Computed values

trigonal Te, interstitial F by DD-RSH-CAM → closest fluorine–tellurium distance, charge state +1 2.13 Å, closest fluorine–tellurium distance, charge state -1 2.38 Å